{"compound": "Cs2NaInBr4 (cesium sodium indium bromide)", "space_group": "P2/m, #10", "method": "r²SCAN+rVV10", "average net Bader charge per Cs atom [e]": 0.82, "average net Bader charge per Na atom [e]": 0.89, "average net Bader charge per In atom [e]": 0.71, "average net Bader charge per Br atom [e]": -0.81}